First-principles data

compound & symmetry & theory & result & observed \\
\hline
full-Heusler MnCo$_2$Sn & - & r2SCAN & density of electronic states g(E) within roughly 0.4 eV on either side of the Fermi level 0.545 states/eV per atom; DOS spin polarization near E$_F$ 1.07 %; maximum site-projected spin moment 3.460 μ_B & ordered moment = 3.6 μB (L2_1, for Mn) \\
LaZn3Si & Fmm2 & r2SCAN & volume per atom 18.7 Å³ per atom & - \\